| formula | symmetry | system | theory | remark | result |
|---|---|---|---|---|---|
| one In atom on free-standing monolayer 1H-MoS2 with one S vacancy in the upper face, at 4% biaxial tension | - | - | HSE06+rVV10 on r²SCAN+rVV10 geometries | the same calculation in r2SCAN+rVV10 missed its lab check | depth of the deepest binding site below the free-atom energy (positive if bound) 3.36 eV; transition-state energy relative to the isolated atom, for passage through the sheet 0.77 eV |
| Cu | Fm-3m | H-N pair (interstitial H and interstitial N), 108-site supercell, 4.38 Å apart, sharing no host neighbours, H beside 6 Cu, N beside 6 Cu | PBEsol on rescaled r²SCAN geometries | not checked against measurements | binding energy (positive for attraction) 0.006 eV |
| Al (aluminum) | Fm-3m | B_i-O_i defect pair, separated by 3.22 Å, 1 host atom adjacent to both, 6 Al around B, 4 Al around O, 108-site supercell | RPBE on rescaled r²SCAN geometries | not checked against measurements; takes r2SCAN's k-mesh correction, which is too large for this functional | binding energy (positive for attraction) 0.148 eV |
| one Bi atom on free-standing monolayer 1H-MoSe2 with a vacancy of one Mo and three of its Se neighbours (cut from the upper face) | - | - | rev-vdW-DF2 on r²SCAN+rVV10 geometries | the same calculation in r2SCAN+rVV10 missed its lab check | depth of the deepest binding site below the free-atom energy (positive if bound) 2.76 eV; transition-state energy relative to the isolated atom, for passage through the sheet -1.44 eV; energy of the most strongly bound site measured from the adatom state on the pristine sheet -2.37 eV; transition-state energy for passing through the sheet, relative to an adatom on the pristine sheet -1.05 eV |
| single Cr adatom on free-standing monolayer h-BN with an H-terminated six-atom ring vacancy (6 rim atoms, one H each) | - | - | RPBE on r²SCAN+rVV10 geometries | the same calculation in r2SCAN+rVV10 missed its lab check | depth of the deepest binding site below the free-atom energy (positive if bound) -0.05 eV; transition-state energy relative to the isolated atom, for passage through the sheet 1.06 eV; energy of the most strongly bound site measured from the adatom state on the pristine sheet -0.09 eV; transition-state energy for passing through the sheet, relative to an adatom on the pristine sheet 0.92 eV |
| single Sb atom on freestanding graphene with a divacancy reconstructed into three pentagons and three heptagons | - | - | r²SCAN+rVV10 | this method missed its lab check | depth of the deepest binding site below the free-atom energy (positive if bound) 0.81 eV; transition-state energy relative to the isolated atom, for passage through the sheet 5.20 eV; energy relative to bulk Sb at its deepest site 1.99 eV; transition-state energy of through-layer migration, bulk antimony as reference 7.99 eV; energy of the most strongly bound site measured from the adatom state on the pristine sheet -0.64 eV; transition-state energy for passing through the sheet, relative to an adatom on the pristine sheet 5.36 eV |
| one Ga atom on defect-free freestanding single-layer 1T-HfSe2 | - | - | RPBE on r²SCAN+rVV10 geometries | the same calculation in r2SCAN+rVV10 missed its lab check | depth of the deepest binding site below the free-atom energy (positive if bound) 1.78 eV |
| one Na atom on free-standing pristine monolayer 1H-WSe2 | - | - | r²SCAN+rVV10 | this method missed its lab check | depth of the deepest binding site below the free-atom energy (positive if bound) 0.80 eV; transition-state energy relative to the isolated atom, for passage through the sheet 5.30 eV; energy relative to bulk Na at its deepest site 0.33 eV; transition-state energy of through-layer migration, bulk sodium as reference 6.43 eV |